Calculated properties

With PBEsol on r²SCAN+rVV10 geometries, we obtain for a Pca2_1 Hf0.5Zr0.5O2 (011) slab in vacuum (4 cation layers) (polar axis c, Hf and Zr in alternate planes, with 3 H2O taken up on each face and 1 × (H⁺ taken off on the positive face and H⁺ added on the negative face) per 37 Å² cell) (remark: not checked against measurements; some molecules are loosely bound and turn easily; sensitive to the arrangement of H) a ΔE_vac (P+ surface minus P− surface) of 0.19 eV.
With rev-vdW-DF2, we obtain for an ordered monolayer of the thiol C11H24S (R-SH → RS* + ½ H2, R = undecyl) on Ni(111) (clean surface) (5.5 molecules per nm², 2 per cell) (remark: this kind of calculation missed its lab check) a height of the monolayer's topmost atom above that of the uncoated surface, excluding hydrogen atoms of 15.0 angstrom.
Calculations on an O atom (bonded to 3 In; 1.57 Å from the defect) at interstitial H (charge -1; as a hydroxyl; nearest metals Ga at 2.3 Å, In at 2.5 Å, Ga at 2.5 Å, In at 2.6 Å and In at 2.9 Å) in amorphous oxide with a metal composition of In:Ga:Zn = 3:2:1 with r2SCAN (remark: such values missed their lab check; a learned potential made the glass; metals trap two of the electrons, and in HSE06 such forms are almost never as stable as charge +1; includes a lasting rearrangement of the glass) yield an electric quadrupole coupling constant C_Q of the O-17 nucleus of 3.85 MHz and an asymmetry parameter of the nuclear quadrupole interaction of 0.46.
With HSE06, we obtain for W_Pb in rock-salt lead monosulfide (remark: spin-orbit coupling matters here, and is left out; less sure for a partly filled d or f shell; a charge may not be stable; this method missed its lab check) a (3+/4+) defect level above the top of the valence band of 0.23 eV, a (3+/4+) defect level below the bottom of the conduction band of 0.57 eV, a (2+/3+) defect level above the top of the valence band of 0.35 eV, a (2+/3+) defect level below the bottom of the conduction band of 0.46 eV, a (1+/2+) defect level above the top of the valence band of 0.53 eV and a (1+/2+) defect level below the bottom of the conduction band of 0.28 eV.
With RPBE//r²SCAN+rVV10, we obtain for Si–Co–Si-terminated CoSi2(111) dosed from the pristine state to 8.2 adsorbed I per nm² (1.10 nm² cell) a work function (WF) of 3.85 eV and a ΔWF vs. unmodified surface of -1.20 eV.
Calculations on F_i in hafnium metal (P63/mmc) (most stable site, F next to 6 Hf, F taken from F2 gas) with r2SCAN (remark: not checked against measurements) yield a dissolution energy neglecting zero-point vibrations of -3.91 eV and a ZPE-corrected solution energy of -3.89 eV.
Calculations on the reaction B-N + HBr → B-Br + H-N of one molecule with one B-N bond in amorphous SiBCN with 8% H (modelled as Si28B24N54C8H10) (at one 1.44 Å bond picked as typical, with the attacked B bonded to 2 N and 1 C, and the leaving N to 1 H and 2 B at angles of 104° and 114° to the bond) with r²SCAN+rVV10 (remark: the glass is a bond-switching model; this glass's gap and easiest reactions may be those of defects) yield a calculated E_g(Γ) before the molecule arrives of 2.67 eV.
With rev-vdW-DF2//r²SCAN+rVV10, we obtain for the reaction O-H* + SiCl4 → O-SiCl3* + HCl (first ligand exchange) on Ge(100)-(2×1), with one OH and one H on each dimer, and every OH on the same side of the row (1.28 nm² cell) (remark: r2SCAN+rVV10 missed its lab check on barriers) an activation barrier from the adsorbed state of 0.40 eV, a TS energy vs. separated reactants of -0.09 eV, an activation energy of the reverse reaction starting from the adsorbed products of 0.79 eV and an overall energy barrier including desorption (largest rise from any state to a later one) of 0.40 eV.
Calculations on Be_Mo in AlMo3 (Pm-3n) (rich limits set by the pure elements or spontaneous vacancies, ignoring other compounds) with RPBE on r²SCAN geometries (remark: not checked against measurements) yield a heat of solution of bulk beryllium at the Mo-rich limit of 1.59 eV and a heat of solution of bulk beryllium at the Al-rich limit of 1.28 eV.
With HSE06 on r²SCAN geometries, we obtain for an O atom (bonded to 2 Ga and 1 Zn; 2.64 Å from the defect) at an O vacancy holding two H (charge 0; as two H on metals; the missing O was bonded to 2 In, 1 Ga and 1 Zn; nearest metals Zn at 2.1 Å, In at 2.2 Å, Ga at 2.3 Å, In at 2.4 Å and In at 3.3 Å) in amorphous In-Ga-Zn oxide (In:Ga:Zn = 1:2:1) (remark: such values missed their lab check; a learned potential made the glass) an electric quadrupole coupling constant C_Q of the O-17 nucleus of 6.26 MHz.
With HSE06 ΔSCF on r²SCAN+rVV10 geometries, we obtain for a C atom (bonded to 2 H, O and C) of intact adsorbed EtOH on bare amorphous HfO2 (coverage 0.84 per nm²) (remark: its lab check passed, but had no case like this; one small patch, and a learned potential made the glass; at best metastable, as a reacted form is lower) a binding energy E_b of the carbon 1s level with respect to the vacuum level of the surface without adsorbates (calibrated to one measured line) of 292.01 eV.
With rev-vdW-DF2, we obtain for the band of the antisymmetric C-H stretch of CH2 bonded to C and O (mixed with the antisymmetric C-H stretch of CH3 bonded to C; one mode per cell) at the reacting site after the step O-H* + SiMe3(OEt) → O-SiMe2(OEt)* + CH4 on amorphous SiO2 with 4.1 OH per nm² (1.5 nm² cell) (remark: one small patch, and a learned potential made the glass; the product may have lower forms) an average length of the bonds undergoing the stretching vibration of 1.101 angstrom.
Calculations on a Si DB backed by three Si atoms near the Si(001)/Al2O3 interface (0.9 Å into the Si from interface 1, the upper (001) face of Si against Al2O3, total charge -1, reaction: Si-H + H in a bond of the channel → bare Si + H2) with HISS + transition-state theory with a kT/h prefactor (remark: one path at one site in one model; the atom ends bonded to another, not bare; the bonds that change differ from those named; the products have a lower arrangement; the same calculation in HSE06 missed its lab check) yield a log10 of the ZPE-corrected reverse rate constant in s⁻¹ at 125 °C of -2.2 and a log10 of the ZPE-corrected reverse rate constant in s⁻¹ at 400 °C of 4.2.
Calculations on lithium metatantalate (R3c) (LiNbO3-type structure, in biaxial tension in (11-20), equal strains in the plane, free along its normal) with HSE06 on r²SCAN geometries (remark: not checked against measurements; in r2SCAN an instability sets in before the peak) yield an ideal biaxial strength estimated at the r2SCAN peak strain of 16.3 GPa.
Calculations on an extra hydrogen atom in an interstitial position near the boundary between SiO2 (amorphous) and MoS2 (monolayer) (0.4 Å into the monolayer MoS2 from interface 2, bonded to 1 O at charge +1, bonded to 1 S at charge -1) with r²SCAN+rVV10 (remark: one site in one model; a metastable level in HSE06; includes a wider rearrangement of the stack; the same calculation in HSE06 missed its lab check) yield a trap level E_t(+1/0) measured from E_V of the MoS2 monolayer of 1.65 eV.
Calculations on the reaction SiHCl3* → SiHCl2* + Cl* on Ni/Si-terminated NiSi(111) precovered with 1.9 dmap per nm² (1.54 nm² cell, dmap: 1-dimethylamino-2-propoxide) with harmonic transition-state theory on r²SCAN+rVV10//rev-vdW-DF2 (remark: the same calculation in rev-vdW-DF2 missed its lab check on clean surfaces' barriers; the layer has a lower arrangement that the search missed; the saddle is mainly another motion than the bond's breaking) yield a log10 of the forward rate constant in s⁻¹ at 200 °C of 6.8, a log10 of the forward rate constant in s⁻¹ at 300 °C of 7.6, a log10 of the forward rate constant in s⁻¹ at 400 °C of 8.2 and a log10 of the reverse rate constant in s⁻¹ at 300 °C, per site at unit coverages of -7.3.
With HISS, we obtain for Ga_Al near the Al2O3/Al0.25Ga0.75N(0001) interface (0.9 Å into the amorphous Al2O3 from interface 2, the N face, (000-1), of Al0.25Ga0.75N against Al2O3, at a site bonded to 1 N + 3 O) (remark: one site in one model; one charge is only metastable; the glass itself may hold the carrier; the same calculation in HSE06 missed its lab check) an E_t − E_v (+1/0), Al0.25Ga0.75N of -0.08 eV.
With HSE06, we obtain for Zn_Ga in β-gallium sesquioxide (C2/m) (on the Ga site with 4 O neighbours at a mean 1.84 Å, net spin 1 μB at charge 0 and 0 μB at charge -1, in a metastable form at charge -1) (remark: the carrier changes its orbital on the way; the host also self-traps holes; such barriers missed their lab check, and real ones can be far lower) a Marcus barrier for hole capture in charge state -1 of 0.00 eV.
With a mean-field microkinetic model on rev-vdW-DF2 (worse than guessing on published processes), we obtain for cobalt thermal ALD on Co(0001), precursor Co2(CO)8, second reactant O2, third reactant NH3 (doses: 10 Pa for 2 s then 100 Pa for 10 s then 100 Pa for 10 s, with 5 s purges) (remark: this model missed its lab check; may miss an oxide, with no Hubbard U; the model has no sink for the precursor's carbon, so any that stays limits growth; unlimited, CVD-like growth from an endless supply of gas) a net Co growth per cycle at 100 °C of 34 atoms/nm² and a net Co growth per cycle at 200 °C of 19000 atoms/nm².
Calculations on the gas-phase conversion of AlF2I to AlFI2 via protonolysis by HI with release of HF with transition-state theory with Eckart tunneling on PW6B95-D3(BJ)//ωB97X-D3(BJ) (remark: the same calculation in ωB97M-V missed its lab check on rates) yield a common logarithm of the high-pressure limiting rate coefficient in cm³ molecule⁻¹ s⁻¹ at 100 °C of -14.3, a common logarithm of the high-pressure limiting rate coefficient in cm³ molecule⁻¹ s⁻¹ at 200 °C of -13.5, a common logarithm of the high-pressure limiting rate coefficient in cm³ molecule⁻¹ s⁻¹ at 300 °C of -13.3 and a common logarithm of the high-pressure limiting rate coefficient in cm³ molecule⁻¹ s⁻¹ at 400 °C of -13.2.
Calculations on an ordered monolayer of the amine C12H27N (R-NH2 → RNH2*, R = dodecyl) on Pt(111) (clean surface) (5 molecules per nm², 1 per cell) with optB88-vdW on rev-vdW-DF2 geometries (remark: not checked against measurements; noisy by about 0.05 eV) yield a bare-surface work function Φ_0 of 5.99 eV.
With HSE06 ΔSCF on r²SCAN+rVV10 geometries, we obtain for a C atom (in C2H5S; bonded to 3 H and C) of reacted EtSH (split into C2H5S (on Zn) and H (on O)) on clean (10-10) surface of wurtzite ZnO (coverage 0.75 per nm²) (remark: its lab check passed, but had no case like this; other products may be lower) a binding energy E_b of the carbon 1s level with respect to the vacuum level of the surface without adsorbates (calibrated to one measured line) of 289.86 eV.
With DD-r²SCAN, we obtain for Tc_Zr in m-zirconium(IV) oxide (net spin 2 μB at charge -1 and 1 μB at charge -2) (remark: the spin is unsure; the host also self-traps holes; such values missed their lab check) an E_em^vert (h⁺ capture, initial q = -2) of 4.33 eV and a vertical hole photoionization energy of the defect in charge state -1 of 5.99 eV.
With transition-state theory on r²SCAN+rVV10, we obtain for an individual Mo adatom on Ag(111) at +3% (tensile) in-plane biaxial strain (remark: not checked against measurements; only a scale, as the barrier is under 3 kT) a rate constant k_hop(25 °C) per path, easiest direction of 3e+11 s⁻¹, a rate constant k_hop(100 °C) per path, easiest direction of 4e+11 s⁻¹, a rate constant k_hop(250 °C) per path, easiest direction of 5.5e+11 s⁻¹ and a rate constant k_hop(400 °C) per path, easiest direction of 6.5e+11 s⁻¹.